crystal	space group	functional	remark	hole effective mass (harmonic mean over directions) [mₑ]
tetragonal Al1 Bi1 Ca2 O6	I4/m	HSE06 hybrid DFT	doubtful	1.647
rhombohedral As1 Ba1 I1 Zn1	R-3m	mTASK	-	0.405